Computed values

compound & symmetry & system & theory & result \\
\hline
B$_2$Ru$_5$WZr$_2$ (311) & P4/mbm, #127 & - & r2SCAN meta-GGA & work function 4.3 eV \\
ISbZn$_2$ & I$\bar{4}$2d, #122 & - & r²SCAN+rVV10 & shear modulus 15 GPa; Young's modulus 40 GPa \\
Cs$_2$S$_4$W (001) & Pnma, #62 & against: water & band alignment (HSE06, as a correction to r²SCAN+rVV10) & margin for making hydrogen at pH 7 by HSE06 1.52 eV; margin for making oxygen at pH 7 by HSE06 0.26 eV; limiting margin for splitting neutral water by HSE06 at the most stable face 0.26 eV \\
Ca2BN2H & P4/nmm & - & r2SCAN meta-GGA & energy of formation -1.1 eV per atom \\
Gd$_3$InO$_6$ (21$\bar{3}$1) & R$\bar{3}$, #148 & - & r2SCAN meta-GGA & surface energy 1.2 J/m² \\
MgV2O4(OH)4 & C2 & - & r²SCAN+rVV10 & density 2.96 g/cm³; energy above competing phases 65 meV/atom; cohesive energy 4.91 eV/atom \\
MgZr3N4 & Pm-3m & wavelength: 633, thickness: 10 & r2SCAN meta-GGA & contrast of the reflectance between polarisations at 633 nm 0 points \\
Ca$_7$Nb$_2$O$_{12}$ & P2/c, #13 & - & r2SCAN meta-GGA & net moment 0.0 μB per atom \\
Bi$_2$CaO$_6$ & P4$_2$/mnm, #136 & - & r2SCAN meta-GGA & density 7.24 g/cm³; energy above competing phases 55 meV/atom; cohesive energy 4.08 eV/atom \\
Ga$_{14}$O$_{33}$Sr$_{12}$ & I$\bar{4}$, #82 & - & HSE06 hybrid DFT & calculated band gap 2.5 eV \\
KSiTe$_2$ & P$\bar{4}$2$_1$c, #114 & - & DFT (PBEsol) & bulk modulus 6 GPa \\
CaSrTe$_2$ & R$\bar{3}$m, #166 & H$_\text{i}$ center & r²SCAN+rVV10 & binding energy of one added H atom -1.75 eV; volume that one added H atom takes up 0.1 Å³; change of the cell's net moment with one H atom added 1 μB \\